## monoclinic HfPbGeSiO8 [No. 3]
DFT (PBE) results
remark: doubtful
mh* (harmonic average over directions): 1.248 mₑ

## orthorhombic Pb2SnTiO6 [No. 25]
DFT (PBE) results
electron effective mass: 0.82 mₑ

## monoclinic LiAlCl2Br2 [No. 8]
PBE+D3(BJ) results
remark: doubtful
cell length a: 12.19 Å

## hexagonal Zn2SSe [No. 186], +3% biaxial strain in the (0001) plane, other dimensions held
HSE06@PBE results
calculated minimum direct energy gap: 2.179 eV